RuO2 (P42/mnm), H migration by the interstitial mechanism, no tunneling, in the fastest direction, along [001] by PBEsol + harmonic transition-state theory on rescaled r2SCAN geometries and vibrations (remark: not checked against measurements; run without spin, though r2SCAN would give the crystal moments) → log₁₀ D (D in m²/s) at 100 °C -14.7, log₁₀ D (D in m²/s) at 400 °C -10.8, log₁₀ D (D in m²/s) at 800 °C -9.0, diffusion Ea (local Arrhenius slope, 400 °C) 0.65 eV, log10 of the diffusion pre-exponential factor D0 (m²/s) at 400 °C -5.9
PtTl₂ (#140), r2SCAN-relaxed structure by r2SCAN + SOC → a-axis ρ₀λ figure of merit in the constant-mean-free-path approximation 16.2 ×10⁻¹⁶ Ω m², (ρ₀λ)_c, constant mean free path 23.2 ×10⁻¹⁶ Ω m², product of bulk resistivity and electron mean free path ρ0λ (constant λ, conductivity averaged over directions) 18.0 ×10⁻¹⁶ Ω m²
subsurface interstitial O under the Al/Ir-terminated IrAl(110) surface, the most weakly bound atom of an adsorbed layer of 9.8 O atoms/nm² (5 per cell), with the others left on the surface, most stable site 2.15 to 4.3 Å deep by rev-vdW-DF2 (remark: this method missed its lab check on pure metals; a whole plane shifted sideways, so it may depend on the slab's size; metastable, as a structure with a displaced host atom lies lower) → energy referenced to oxygen adsorbed on the surface 3.32 eV
the gas-phase abstraction Si(CH3)3(N(CH3)2) + H → Si(CH2)(CH3)2(N(CH3)2) + H2 by PW6B95-D3(BJ)//ωB97X-D3(BJ) → 298 K reaction enthalpy -11.0 kJ/mol
dissociative ionization of gaseous IrBr(CO)₃ into Ir(CO)₃ + Br⁺ + 2 e⁻ by electron impact by r2SCAN-D4//ωB97X-D3(BJ) (remark: not checked against measurements) → thermodynamic energy threshold E_thr at 0 K 15.27 eV
the gas-phase dissociative ionization e⁻ + Co(MeCp)H → CoH + MeCp⁺ + 2 e⁻ by PBE0-D3(BJ)//ωB97X-D3(BJ) (remark: not checked against measurements; a ground state's spin is unsure) → thermodynamic energy threshold E_thr at 0 K 11.08 eV
polar orthorhombic (Pca21) Hf0.5Zr0.5O2 with Mo on 12.5% of the cation sites and compensating vacancies on 6.25% of the cation sites, stress-free, one quasi-random Zr14Hf12Mo4O64 cell, uniform polarization reversal through the tetragonal structure by HSE06 on r2SCAN+rVV10 geometries (remark: the tetragonal structure is distorted) → calculated bandgap energy (at the transition state) 2.96 eV
isolated AlN(0001) slab of 3 cation planes built from the P6_3mc wurtzite phase, 2 by 2 cell, the positive face taking up 3 F⁻ and the negative face the same number of H⁺ for every 33 Å² by HSE06 on r2SCAN+rVV10 geometries (remark: not checked against measurements; sensitive to the arrangement of H; the k-mesh can miss a band edge) → IE (positive polar face) 9.62 eV, ionization energy (IE) at the face with negative polarization charge 4.81 eV, electron affinity (positive polarization face) 5.61 eV, electron affinity χ of the negatively poled surface 0.80 eV, calculated bandgap energy (counting any surface states) 4.01 eV
V_O with 2 added F near the a-Al₂O₃/a-InGaZnO₄ interface, distance from interface 1 into the amorphous InGaZnO₄: 0.2 Å by HSE06 hybrid DFT (remark: one site in one model) → net spin polarization N↑ − N↓ in charge state 0 0.00 Bohr magnetons
Si dangling bond (backed by two Si and one O) with Sb in place of the Si near the interface of HfO2 on Si(001), 0.5 Å inside the Si from interface 1, where its top (001) surface meets HfO₂ by HISS (remark: one site in one model; shallow levels aren't counted) → most stable charge state over the full Si bandgap 0.00 e
gas-phase reaction Hf(N(CH3)2)4 → HfH(N(CH3)2)3 + CH3NCH2 by transition-state theory on ωB97M(2)//PBE0-D3(BJ) with Lindemann falloff (remark: the same calculation in ωB97M-V missed its lab check on main-group rates; the saddle lies below the separated products) → base-10 logarithm of the reaction rate constant in s⁻¹ at 300 °C in N₂ at 100 Pa -3.3
gaseous NBr⁻, quartet, in loosely held pieces, anion of: nitrogen monobromide by r2SCAN-D4//ωB97X-D3(BJ) → electronic energy difference E(doublet) − E(quartet) 0.38 eV
polar Pca2₁ orthorhombic ZrO₂, (101) thin film under +3% biaxial strain by HSE06 on r2SCAN+rVV10 geometries (remark: not checked against measurements) → calculated bandgap energy 5.42 eV
amorphous gallium zinc oxide with an atomic Ga:Zn ratio of 1:2, O atom (neighbours Ga at 1.84 Å (which has 4 O), Zn at 1.93 Å (3 O), Zn at 2.14 Å (4 O); 2.18 Å from the defect) at an O vacancy holding one H (charge 0; as H on metal; the missing O was bonded to 1 Ga and 2 Zn; nearest metals Ga at 1.8 Å, Zn at 1.9 Å, Zn at 2.1 Å, Zn at 3.0 Å and Ga at 3.4 Å) by r2SCAN meta-GGA (remark: not checked against measurements; a learned potential made the glass; this form is never the stable one in HSE06) → ¹⁷O isotropic hfcc -34.9 MHz, principal ¹⁷O hyperfine coupling constant of smallest magnitude -24.5 MHz, ¹⁷O hyperfine tensor eigenvalue of second-largest magnitude -24.8 MHz, largest-magnitude principal value of the ¹⁷O hyperfine tensor -55.5 MHz
clean W(110) surface, reaction MoO2(acac)2 → C10H13MoO6* + H* (by C-H scission; MoO2(acac)2 = bis(acetylacetonato)dioxomolybdenum), slab cell with a surface area of 1.48 nm² by r2SCAN+rVV10 (remark: other bonds change too) → partial charge of the reacting C atom at the transition state from Bader analysis -0.15 e, partial charge of the reacting H atom at the transition state from Bader analysis -0.12 e
an isolated pair of neutral Li and Re atoms, lowest electronic state found, spin-unrestricted by scalar-relativistic LDA (remark: unlike r2SCAN's) → net number of unpaired electrons at 0.3 Å 2, net number of unpaired electrons at 0.35 Å 2, net number of unpaired electrons at 0.4 Å 2, net number of unpaired electrons at 0.45 Å 2, net number of unpaired electrons at 0.7 Å 2, net number of unpaired electrons at 0.8 Å 2
amorphous Al₂O₃ surface with an OH density of 7.2 nm⁻², reaction OH* + iPrOH → OiPr* + H2O (iPrOH = isopropanol), slab cell with a surface area of 1.11 nm² by ωB97M-V//r2SCAN+rVV10 (remark: r2SCAN+rVV10 missed its lab check on barriers; one patch of a glass that a learned potential made; the slab has a lower form) → energy barrier with respect to the adsorbed state 1.10 eV, ETS relative to the separated reactants -0.16 eV
ZrO₂:Cd (Pca2₁, 9.38% cation-site substitution, 4.69% of O sites vacant for charge balance), no applied stress, random alloy modelled by one Zr₂₉Cd₃O₆₁ SQS, single-domain, axis convention: 1 the longest axis, 3 parallel to P on the fluorite-referenced branch by DFT (PBEsol) (remark: not checked against measurements; the polar phase is strongly distorted) → second-order elastic constant C11 277 GPa, second-order elastic constant C22 352 GPa, second-order elastic constant C33 352 GPa, second-order elastic constant C23 133 GPa, second-order elastic constant C13 103 GPa, second-order elastic constant C12 125 GPa
diamond cubic elemental silicon (#227), divacancy, charge -1, spin 1/2, about Cs symmetry, nucleus: Si with 4 Si at 2.36 to 2.40 Å, 4.32 Å from the atom with the most spin, mean of 2 alike by DD-PBE0 on HSE06 geometries (remark: the ground state is unsure; may not be the lowest state of this charge; may be spin-contaminated; not the lowest state that a search found; the isotropic part lacks core polarization) → ²⁹Si Fermi contact term -25.4 MHz, axial spin-dipolar term b of the ²⁹Si A-tensor (A∥ = a_iso + 2b) -3.94 MHz
an adatom of Sb on free-standing monolayer 1T-SnSe2 by dielectric-dependent range-separated hybrid r2SCAN (remark: depends on the cell's size; such values missed their lab check) → (0/−) charge transition level above the VBM 2.40 eV, (0/−) charge transition level below the CBM -0.04 eV, ε(0/-1) − E_vac -4.65 eV
Zn-doped wurtzite Al₀.₆₇Sc₀.₃₃N with 18.8% cation substitution and compensating N vacancies on 6.25% of N sites, zero pressure, single Al₂₃Sc₁₆Zn₉N₄₅ SQS realization, uniform (no nucleation or domain walls) switching through the layered hexagonal structure by DFT (PBEsol) → Ps = ΔP/2 along the c axis 78.6 μC/cm²
surface-bound CCC on silicon-terminated NiSi₂(111) by rev-vdW-DF2 → minimum bond length from adsorbed-species carbon to surface silicon 1.84 angstrom, minimum bond length from adsorbed-species carbon to surface nickel 2.07 angstrom, d_max(C-C) within the adsorbate 1.39 angstrom
amorphous gallium zinc oxide with an atomic Ga:Zn ratio of 2:1, O atom (bonded to 2 Ga and 1 Zn; 2.93 Å from the defect) at interstitial H (charge -1; as H on metal; nearest metals Zn at 1.7 Å, Zn at 1.8 Å, Zn at 1.9 Å, Ga at 3.1 Å and Ga at 3.5 Å) by LAK on r2SCAN geometries (remark: such values missed their lab check; a learned potential made the glass; usually not the lowest form at this charge; includes a lasting rearrangement of the glass) → C_Q(¹⁷O) 5.10 MHz
MgAl2O4 spinel (Fd-3m), C on O's site by r2SCAN meta-GGA (remark: this charge state isn't settled) → minimum C–O interatomic distance in charge state +4 1.30 angstrom, C dopant offset from the lattice site at q = +4 1.53 angstrom, minimum C–O interatomic distance in charge state +3 1.43 angstrom, C dopant offset from the lattice site at q = +3 1.34 angstrom, minimum C–Mg interatomic distance in charge state +1 2.15 angstrom, C dopant offset from the lattice site at q = +1 0.19 angstrom
one Mo atom on free-standing graphene with a hexavacancy (one ring removed), in its adsorbed configuration by r2SCAN+rVV10 (remark: the spin state depends on the k-mesh) → local magnetic moment on the Mo atom from Hirshfeld partitioning 3.03 Bohr magnetons, total spin magnetic moment 2 Bohr magnetons
cleavage of the Ga–O bond by H₂O₂ (O–O bond retained) in water for the Ga(OH)F(H₂O)-OGa(OH)₂(H₂O) cluster model of Ga₂O₃, 1 M etchant, 3 extra explicit solvent waters, competing path to the lowest found, bond from metal to incoming group forms first by PBE0-D3(BJ)/SMD//B3LYP-D4 (remark: this method missed its lab check; the metal has fewer neighbors than in many solids, so may react far more easily than its film; the metal may hold too few waters; ωB97M-V's barriers on metals are below measured ones; forms with a further bridge, which can be much lower, were left out) → ΔG‡ at 25 °C (maximum rise in G from the reactants or any prior minimum) 35.4 kJ/mol
aluminium (#225), substitutional hafnium dopant by LAK + defect scattering theory → dρ_0/dc (c → 0) 6.17 μΩ cm per at.%
substitutional Si on the S site in freestanding 1T-SnS₂ monolayer by HSE06 hybrid DFT (remark: the same atoms are lower as another defect; such values missed their lab check) → (0/−) charge transition level above the VBM 2.24 eV, (0/−) charge transition level below the CBM 0.28 eV, ε(0/-1) − E_vac -5.20 eV
the reaction IrH(PF3)4(g) + 1/2 N2H4(g) → Ir(s) + 4 PF3(g) + NH3(g) by CCSD(T) with measured sublimation enthalpies → change in enthalpy on reaction, ΔH, at 298 K 1.59 eV
pristine C54 TiSi₂(001), Cl atom (bonded to Ti of the surface) of reacted SiHCl3 (split into Cl2HSi (on Si and Ti) and Cl (on Ti)), surface coverage 0.64 nm⁻² by PBEsol ΔSCF on r2SCAN+rVV10 geometries (remark: not checked against measurements; the thin slab distorts; the surface is metastable, as it has a lower form; other products may be lower) → ΔEB(Cl 2p3/2) relative to Si-bonded Cl in SiHCl₃ gas with the surface's pre-adsorption work function added -4.54 eV
gaseous tantalum pentabromide (TaBr5), Ta atom (bonded to 5 Br), free molecule by HSE06 ΔSCF on r2SCAN+rVV10 geometries (remark: its lab check passed, but lacked some of these elements; its calibration, in a metal, may not carry over; less sure for a transition metal in a compound) → Ta 4f7/2 core ionization energy (vacuum-level reference, calibrated using one measured peak) 33.14 eV
α-cristobalite SiO2(101) with 4.9 Si-H per nm², surface Si atom (bonded to H and 3 O; 0.5 Å below the surface's top heavy atom; one of 4 alike) by HSE06 ΔSCF on r2SCAN+rVV10 geometries (remark: its lab check passed, but had no case like this) → Si 2p3/2 core ionization energy (vacuum-level reference, calibrated using one measured peak) 107.99 eV, binding energy offset of the silicon 2p3/2 photoemission peak from the substrate's own peak -0.36 eV